First-principles data

| Compound | Case | Method | Remark | Dissociation energy at 0 K [eV] |
|---|---|---|---|---|
| the gas-phase dissociation HfH2Cl2⁺ (rearranged) → HfHCl2⁺ + H | - | ωB97M-V//ωB97X-D3(BJ) | not checked against measurements | 1.69 |
| gas-phase dissociation Rh(Me-amd)(C2H4)⁺ → Rh(Me-amd) + C2H4⁺ | Me-amd: N,N'-dimethylacetamidinato | ωB97M-V//ωB97X-D3(BJ) | not checked against measurements; a ground state's spin is unsure | 5.62 |
| gas-phase dissociation SiMe2(NC4H8)⁺ → SiMe2 + NC4H8⁺ (rearranged) | ligand: pyrrolidino | ωB97M-V//ωB97X-D3(BJ) | not checked against measurements | 2.77 |
| gas-phase dissociation AlMe2(OMe)⁻ → AlMe(OMe)⁻ + CH3 | - | ωB97M-V//ωB97X-D3(BJ) | not checked against measurements; the ion is at best metastable | 2.25 |
| removal of one neutral fluorine atom from gaseous CHF2O⁻ to leave HCOF⁻ | parent molecule: difluoromethoxy radical | ωB97M-V//ωB97X-D3(BJ) | not checked against measurements | 5.45 |
| the gas-phase dissociation FeS⁻ → Fe⁻ + S | - | ωB97M-V//ωB97X-D3(BJ) | not checked against measurements; a ground state's spin is unsure | 4.69 |
| gas-phase fragmentation reaction [PH2(SH)]⁺ → [SH]⁺ + PH2 | - | ωB97M-V//ωB97X-D3(BJ) | not checked against measurements | 4.16 |
| gas-phase dissociation SnMe2(OH)⁺ → SnMe2 + OH⁺ | - | ωB97M-V//ωB97X-D3(BJ) | not checked against measurements | 9.17 |
| gas-phase dissociation GePhCl3⁻ → GePhCl2⁻ + Cl | - | ωB97M-V//ωB97X-D3(BJ) | not checked against measurements | 2.24 |
| gas-phase dissociation Zr(NMe2)(OH)2⁺ → Zr(NMe2)(OH) + OH⁺ | - | ωB97M-V//ωB97X-D3(BJ) | not checked against measurements; a ground state's spin is unsure; spin-contaminated | 12.82 |
| gas-phase dissociation tBuBr⁺ (in loosely held pieces) → CH3CBrCH3 + CH3⁺ | parent molecule: tert-butyl bromide | ωB97M-V//ωB97X-D3(BJ) | not checked against measurements | 4.10 |
| gas-phase dissociation Co(MeCp)(CO)2⁻ → Co(CO)2⁻ + MeCp | - | ωB97M-V//ωB97X-D3(BJ) | not checked against measurements; the double hybrid and the other functionals disagree; spin-contaminated; a ground state's spin is unsure | 3.12 |